| Compound | Space group | Functional | Calculated bandgap [eV] |
|---|---|---|---|
| Bi2AlGaO6 | Pcc2 | HSE06 | 3.34 |